DFT results

With LAK on r2SCAN geometries, we obtain for an O atom (bonded to 4 In at 2.09 to 2.32 Å) in amorphous form of InGaZnO4 (pristine, quenched model 3) (remark: such values missed their lab check; a learned potential made the glass) a ¹⁷O quadrupolar coupling constant C_Q of 3.60 MHz.
Calculations on an O atom (bonded to 2 In and 1 Ga; 2.89 Å from the defect) at an O vacancy holding two H (charge +2; as one H on metal and a hydroxyl; the missing O was bonded to 3 In; nearest metals In at 1.8 Å, In at 2.3 Å, In at 2.3 Å, In at 3.2 Å and In at 3.6 Å) in amorphous indium gallium zinc oxide with an atomic ratio of In:Ga:Zn = 10:1:1 with r²SCAN (remark: such values missed their lab check; a learned potential made the glass) yield a ¹⁷O quadrupolar coupling constant C_Q of 4.98 MHz and a η (EFG) of 0.64.